formula  symmetry  system  functional  remark  result
Li2PdBr6  P-31m  sheet, 1 layer  SevenNet-l3i5+D3(BJ) (machine-learned potential)  -  cleavage energy E_cl 0.2 J/m2
YbAl3B4O12  R32  neutral B vacancy (site 2 of 2), 40-atom cell  SCAN  4f moments left out  total magnetization of the cell 3 μB; largest local spin magnetic moment μ_spin 0.808 μB